DFT results

Task: estimate the rev-vdW-DF2 on r²SCAN+rVV10 geometries result for a single H$_2$ molecule on a suspended graphene membrane with one hydrogen-passivated pore (ten atoms of two fused rings removed, 8 edge sites, one H per site) (remark: r2SCAN+rVV10 missed its lab check on the few such cases measured; partly strain, at r2SCAN+rVV10's lattice constant).
Answer: energy relative to the free gas (at the transition state for passing through) 0.030 eV and barrier to pass through the sheet from its physisorption well 0.091 eV